Calculated properties

rhombohedral KAlSe2 (space group R-3m, No. 166) was studied in PET-OMat-S (machine-learned potential), where its volume equals 24.5 Å³ per atom. Within PBEsol, orthorhombic YFe2Si2 (space group Fmmm, No. 69) is found to have a volume of 14.5 Å³ per atom. triclinic AgMnInSe3 (space group P1, No. 1) was studied in r2SCAN, where its volume equals 27.0 Å³ per atom. Within PBEsol, tetragonal MoNiAl2 (space group P4/mmm, No. 123) is found to have a volume of 13.4 Å³ per atom. Within LDA, orthorhombic InAuSb2 (space group Pmm2, No. 25) is found to have a volume of 24.0 Å³ per atom. Within PBEsol, CsHSe (space group P21/m) is found to have a volume of 32.4 Å³ per atom. tetragonal YAu2 (space group I4/mmm, No. 139) was studied in PET-OMAD-S (machine-learned potential), where its volume equals 20.1 Å³ per atom. tetragonal In4Co (space group I4/mmm, No. 139) was studied in PBEsol, where its volume equals 21.3 Å³ per atom. trigonal Mg2In2S2Se3 (space group P-3m1, No. 164) was studied in HSE06+D3, where its volume equals 24.4 Å³ per atom. monoclinic potassium bisulfide (space group P2_1/m, No. 11) was studied in r2SCAN, where its volume equals 23.1 Å³ per atom. monoclinic CdHg5Se2Te4 (space group Cm, No. 8) was studied in r2SCAN, where its volume equals 33.4 Å³ per atom. monoclinic Nb6C2ON3 (space group Cm, No. 8) ((001) plane strained biaxially by -1.2%) was studied in HSE06, where its volume equals 11.3 Å³ per atom. Within LDA, chalcopyrite zinc tin nitride is found to have a volume of 13.2 Å³ per atom. rhombohedral MgLa2HfO6 (space group R-3, No. 148) was studied in PET-OMAD-S (machine-learned potential), where its volume equals 13.2 Å³ per atom. Within HISS, orthorhombic MnFeB2 (space group Imm2, No. 44) (remark: doubtful: a missing or small moment may come from starting with too little spin, or none) is found to have a volume of 8.0 Å³ per atom. Within PBEsol, HfZn3 (space group Pm-3m) is found to have a volume of 15.6 Å³ per atom. Within HSE06, cubic LaAl (space group Pm-3m, No. 221) is found to have a volume of 27.4 Å³ per atom. Within r2SCAN, orthorhombic Ga2Al2PBi3 (space group Amm2, No. 38) is found to have a volume of 28.9 Å³ per atom. Within MACE-MPA-0 (machine-learned potential), NiZrO3 (space group R-3) (+1.5% biaxial strain in the (10-10) plane) is found to have a volume of 12.0 Å³ per atom. Within r²SCAN+D4, trigonal In3N2P (space group P3m1, No. 156) is found to have a volume of 18.4 Å³ per atom. rhombohedral TlSnBr3 (space group R-3, No. 148) was studied in LDA (remark: doubtful: it relaxed to a cell whose proportions differ from the given one's by over 8%), where its volume equals 34.4 Å³ per atom. zinc-blende GaSb (space group F-43m) was studied in HSE06, where its volume equals 28.9 Å³ per atom. Within vdW-DF-C09, AuPdSn (space group P4/nmm) is found to have a volume of 18.7 Å³ per atom. orthorhombic Cs3H2F (space group Immm, No. 71) was studied in PBE0-1/3+SOC, where its volume equals 30.5 Å³ per atom. monoclinic Au2HgSiSSe3 (space group Cm, No. 8) was studied in r2SCAN, where its volume equals 25.4 Å³ per atom. tetragonal TaRhNi2 (space group I4/mmm, No. 139) was studied in HSE06, where its volume equals 12.8 Å³ per atom. Within PBEsol, orthorhombic Ru3Ir (space group Pmm2, No. 25) is found to have a volume of 13.5 Å³ per atom. trigonal HfNbRuN3 (space group P312, No. 149) was studied in PBEsol, where its volume equals 10.6 Å³ per atom. Within LDA, tetragonal Al3P2Sb (space group I-4m2, No. 119) ((001) plane strained biaxially by +1%) is found to have a volume of 22.8 Å³ per atom. Within TM, SrGaTaSe5 (space group C2/c) is found to have a volume of 26.2 Å³ per atom. Within r²SCAN+rVV10, LaRuBN (space group P4/nmm) is found to have a volume of 13.9 Å³ per atom. rhombohedral Ba2NiLi (space group R3m, No. 160) was studied in LDA, where its volume equals 31.7 Å³ per atom.